First-principles data

Formula  Symmetry  Theory  avg. NN distance at the Mg site (4 neighbors) [Å]
Na2MgSnSSe3  #8  PBEsol  2.563
CdMg4Se3Te2  #8  r²SCAN  2.653
Mg4ZnSeTe4  #8  PBEsol  2.744
Mg3Si2GeP6  C2  r²SCAN  2.499
MgCdHg4Se2Te4  C2  HSE06  2.831